First-principles data

With DFT-r2SCAN, we obtain for BiTeO4 in No. 5 a stiffness matrix element C11 of 160 GPa, a stiffness matrix element C12 of 44.0 GPa, a stiffness matrix element C13 of 83.0 GPa, a stiffness matrix element C22 of 108 GPa, a stiffness matrix element C23 of 56.9 GPa and a stiffness matrix element C33 of 117 GPa.

With DFT-r2SCAN, we obtain for SrAg2SiSe2S2 in No. 5 a stiffness matrix element C44 of 17.3 GPa, a stiffness matrix element C55 of 10.1 GPa, a stiffness matrix element C66 of 20.2 GPa, a stiffness matrix element C15 of 0.2 GPa, a stiffness matrix element C25 of -2.4 GPa and a stiffness matrix element C35 of 2.6 GPa.

With r²SCAN+U and HSE06, we obtain for Be3Mn4Ge3O12Se in No. 218 a stiffness matrix element C11 of 151 GPa, a stiffness matrix element C12 of 91.8 GPa and a stiffness matrix element C44 of 47.4 GPa.

With r²SCAN+rVV10 and r²SCAN, we obtain for Ba2BiAlTe5 in Cmc21 a stiffness matrix element C11 of 68.1 GPa, a stiffness matrix element C12 of 20.4 GPa, a stiffness matrix element C13 of 28.2 GPa, a stiffness matrix element C22 of 41.1 GPa, a stiffness matrix element C23 of 27.0 GPa and a stiffness matrix element C33 of 41.9 GPa.